Calculated properties

[HSE06] SrAgBi (R-3m), (11-20) surface, 7.5 Å film: theoretical energy gap = 0.00 eV
[r²SCAN+D3(BJ)-ATM] (112̄0)-oriented YScCu₂Ga₂ surface (P3̄m1, No. 164), 8.5 Å thin film: theoretical energy gap = 0.00 eV
[HSE06] (112̄0)-oriented SrAl₂As₂ surface (P6₃/mmc, No. 194), 4.0 Å thin film: theoretical energy gap = 1.26 eV
[LDA] Co₃Zn₂Ge₂, slab cut parallel to the (0001) plane, slab thickness of about 13 Å, indexed in the ordered cell, Zn atoms nearest the surface replaced with Hg: theoretical energy gap = 0.00 eV
[HSE06] (010)-oriented In₄AlP₂Sb₃ surface (Imm2, No. 44), 8.8 Å thin film: theoretical energy gap = 0.98 eV
[HISS] Sc3Mo4 (I4/mmm), (101) surface, 9.4 Å film: theoretical energy gap = 0.00 eV
[GGA-PBEsol] SnSiO4 (I41md): theoretical energy gap = 2.35 eV
[GGA-PBEsol] (110)-oriented Au₂Sn surface (I4/mmm, No. 139), 13.1 Å thin film: theoretical energy gap = 0.00 eV
[HSE06] (010)-oriented CsAuSe₃ surface (C2/c, No. 15), 13.1 Å thin film: theoretical energy gap = 2.34 eV
[HSE12s] ZrSn₂SSe₅ (Cm, No. 8), nanosheet, 1-layer: theoretical energy gap = 1.13 eV
[HISS] (100)-oriented MnGaB surface (Cmmm, No. 65), 8.4 Å thin film: theoretical energy gap = 0.00 eV
[HSE06] SrPtAgGa2 (P4/nmm), (100) surface, 4.4 Å film: theoretical energy gap = 0.00 eV